additional iridium atom in the amorphous Al2SiO5 matrix, charge state q = -1, lowest-energy site per supercell, averaged over supercells | DFT (r2SCAN) (remark: this method missed its lab check; a learned potential made the glass) | d_min(Ir–X), X = any neighbouring atom: 2.05 Å
TaAl3 in I4/mmm, #139, D0₂₂ type, tensile loading along [001] superimposed on 8 GPa hydrostatic pressure held fixed, remaining stresses relaxed, stress and strain referred to the pressurized reference state | RPBE (remark: not checked against measurements; in r2SCAN an instability sets in before the peak) | tensile σ_ideal (first true-stress peak): 36.8 GPa | ε_eng at peak tensile stress: 27.5 %
SiH3Cl adsorbed on Si-terminated IrSi(011) (b < a < c) precovered with 7.6 Si nm⁻², surface cell area 1.57 nm² | rev-vdW-DF2 (remark: this method missed its lab check on clean surfaces; an adsorbed state may be short-lived) | change in adsorption energy relative to the clean surface (positive = weaker binding): -0.01 eV
clean monoclinic HfO2(-111), reaction AlMe2* → AlMe* + Me* (further dissociation; following AlMe3 → AlMe2* + Me*; the grafted Al is bonded to two O of the surface), 1.31 nm² supercell | r2SCAN+rVV10 (remark: not checked against measurements) | E_rxn: 0.83 eV | reaction energy (to the product, at the best site found): 0.70 eV
SiH(CH3)3* dissociation into SiH(CH3)2* and CH3* on Cl-precovered Ir(111) (7.8 Cl/nm²), surface cell area 1.03 nm² | RPBE//rev-vdW-DF2 (remark: the saddle has no imaginary mode on a rigid slab; the layer rearranges into a higher form than its reference, and a lower one may exist; the search may have missed a lower arrangement of the layer; the saddle is mainly another motion than the bond's breaking) | TS energy vs. gas-phase reactant: 4.06 eV | ΔΔE_TS (covered − clean, each vs. gas phase): 2.35 eV
RuAl(110) with 9.0 F per nm² on its terrace, etch step *RuF3 + *F → RuF4(g) (the Ru is an adatom, and takes F from the terrace), 1.00 nm² surface cell | RPBE//r2SCAN+rVV10 (remark: not checked against measurements; a structure isn't fully relaxed; includes a rearrangement of the surface; its electronic state is in doubt; other bonds change too; r2SCAN+rVV10's magnetism here may be an artefact; the saddle may be that of another motion) | activation barrier relative to the initial state: 1.79 eV
BBr2 adsorbed on Mo(111) | rev-vdW-DF2 (remark: some starts fell apart, so it may be short-lived) | shortest Br-Mo distance (adsorbate Br, surface Mo): 2.66 Å | shortest B-Mo distance (adsorbate B, surface Mo): 2.17 Å | adsorbate Br–B bond length: 2.11 Å
monolayer-H-terminated 4H-SiC(000-1), one H per surface C atom, after adsorbing 4.1 HF per nm², 0.98 nm² surface cell | r2SCAN+rVV10 (remark: a rebuilt layer, which a real surface needn't reach; on the hexagonally stacked one of this polytype's two terraces) | mean q_Bader(Si) before modification, lifted surface Si bonded to 3 added F atoms: 2.91 e | average Bader charge after modification on lifted surface Si bonded to 3 added F: 3.26 e | avg. Si–C backbond length, pre-modification (only bonds left intact, raised surface Si with 3 added F attached): 1.873 Å | average length of the intact Si–C back bonds after surface modification (lifted surface Si bonded to 3 added F): 1.814 Å
the reaction Hf(NH3)Br2* → Hf(HBr)(NH2)Br* on Hf/N-terminated HfN(100) | harmonic transition-state theory on r2SCAN+rVV10//rev-vdW-DF2 (remark: the same calculation in rev-vdW-DF2 missed its lab check on barriers; only an estimate, as no saddle converged) | log10 k_fwd (s⁻¹) at 200 °C: -3.9 | log10 k_fwd (s⁻¹) at 300 °C: -1.0 | log10 k_fwd (s⁻¹) at 400 °C: 1.1 | log10(k_rev/s⁻¹) at 300 °C: 11.9
InP in F-43m, #216, P recoil, primary knock-on atom with 4 bonds to In, given 14.3 eV of kinetic energy along [-0.2 -1 -0.57], 29° from head-on with a bonded neighbor, aimed 1.2 Å wide of the In atom 2.2 Å ahead, one 144-atom simulation at 0 K | RPBE on r2SCAN geometries (remark: not checked against measurements) | stored energy of the relaxed damage: 4.62 eV
a free-standing (110) film of 6 cation layers cut from tetragonal (P42/nmc) Hf0.5Zr0.5O2, indexed on a 3.6 × 3.6 × 5.2 Å cell, Hf and Zr in alternate planes, with 2 × (O replaced by 2 F) on each face per 26 Å² cell | HSE06 on r2SCAN+rVV10 geometries (remark: not checked against measurements; the bare film is only metastable; it may have no barrier to the lower form; only metastable) | formation energy of the F-substituted slab from the clean slab and HF with loss of H2O, per O replaced by 2 F (negative if favourable): -2.598 eV | ionisation energy change ΔIE from the bare film (bulk band-edge reference, two-face average): 0.20 eV
amorphous InGaO_x (In/Ga = 2/1), O atom (bonded to 4 In; 3.85 Å from the defect) at interstitial H (charge -1; as H on metal; nearest metals In at 1.8 Å, In at 2.0 Å, In at 2.1 Å, Ga at 3.2 Å and In at 3.5 Å) | DFT (r2SCAN) (remark: not checked against measurements; a learned potential made the glass; usually not the lowest form at this charge; without the cell's charged background, about 0.2 eV higher per unit of positive charge; with the core hole its sign may differ) | initial-state O 1s core-level binding energy shift relative to the O average in the defect-free film: 0.60 eV | initial-state O 1s core-level shift (CLS) from the same atom's binding energy in the pristine structure: -0.09 eV